When Mo5Nb4Ta (P4/mmm) is calculated with r2SCAN+rVV10 (remark: doubtful), the DOS within ~0.2 eV of E_F is 0.647 states/eV per atom.
When MAX-phase GaNb2C (ε_[0001] = -1%, uniaxial) is calculated with HISS+SOC, the DOS within ~0.2 eV of E_F is 0.336 states/eV per atom, the elastic strain energy is 1.036 meV per atom and the σ (uniaxial, tension positive) is -2.060 GPa.
We ran LDA on Zr3HfCN3 (P4/mmm) and found that its DOS within ~0.2 eV of E_F is 0.290 states/eV per atom.
When Ru4Ag3 (R-3m) (biaxially strained by +2% in the (0001) plane) is calculated with revTPSS, the DOS within ~0.2 eV of E_F is 0.989 states/eV per atom.